crystal  space group  system  functional  remark  result
Ca2ZnNAs  P21/m  -  PET-OMAD-S+D3(BJ) (machine-learned potential)  -  formation enthalpy -1.0 eV atom⁻¹
LaN2Rh2Sr  P-4m2, no. 115  O substituting for N, 1 of 8 replaced  PBEsol  -  electronic density of states near the Fermi level (within about 0.4 eV) 0.429 states/eV per atom
ordered Si0.75Ge0.25S  C2, no. 5  -  r2SCAN+D3(BJ)  -  reciprocal of the direction-averaged inverse hole effective mass 0.345 mₑ
LaRu2GeSi  I4mm  (100) surface, 6.3 Å film  HSE06  -  vacuum work function 4.1 eV
Cd2Si  Fm-3m, no. 225  -  SCAN  -  reflectance (589 nm) 55.61 %; k at 589 nm 3.346; k at 193 nm 1.921
AlIn2P3  P3m1, no. 156  Sn substituting for In (site 3 of 4), 1 of 16 replaced  TASK  -  theoretical largest energy gap near the Fermi level 1.759 eV; theoretical energy gap between occupied and unoccupied states 0.000 eV
Mg7Sc  Fm-3m  neutral Mg interstitial, 64-atom cell, Sc-rich  r2SCAN  -  formation energy E_f 1.6 eV
ordered Ga0.5Al0.5P  R-3m, no. 166  (11-20) surface plane, t_film = 9.6 Å  LDA  -  ionization potential 5.3 eV
AuI6Tl  C2/m, no. 12  (010) surface plane, t_film = 11.2 Å  HSE06  -  surface formation energy 0.0 J m-2
Co4Ni3PtTi4W4  Immm, no. 71  -  r2SCAN  -  atomic volume 13 Å³/atom
Mn2NiTe4  I41/amd, no. 141  Fe substituting for Ni, 1 of 4 replaced  PBEsol  doubtful  electronic density of states near the Fermi level (within about 0.4 eV) 0.693 states/eV per atom; spin polarisation near the Fermi level -4.27 %; net magnetic moment of the simulation cell (spin only) 19.17 Bohr magnetons; largest local magnetic moment (spin contribution) 2.988 Bohr magnetons
NV3Zn2  P4132, no. 213  (001) surface plane, t_film = 8.1 Å  PET-OMAD-S (machine-learned potential)  -  surface formation energy 2.7 J m-2